DFT results

According to r²SCAN on HSE06 geometries, Ga on As's site next to S on As's site in zinc-blende GaAs (space group F-43m) (charge +1, spin 1, about Cs symmetry) (remark: the ground state is unsure) has an integrated spin density summed over all As sites of 0.84 electrons, an integrated spin density summed over all Ga sites of 1.15 electrons and an integrated spin density summed over all S sites of 0.00 electrons.